Simulation summary

HfS2 (hafnium(IV) sulfide) [Fd-3m] by PBEsol → G_H 31.51 GPa, Young's modulus (Voigt–Reuss–Hill average) 76.99 GPa, stiffness matrix element C11 75.86 GPa, stiffness matrix element C12 31.23 GPa, stiffness matrix element C44 39.70 GPa, ν_H 0.222
CaMgSb [I4/mmm] by optB88-vdW (remark: without LO-TO splitting) → highest-frequency Γ mode without LO–TO splitting 249 1/cm
Sc2GeTe [R3m] by LDA → mean atomic volume 21.9 Å³ per atom
LaMnBiO6 [P312] by B1WC (remark: not the ground state) → theoretical band gap E_g 2.98 eV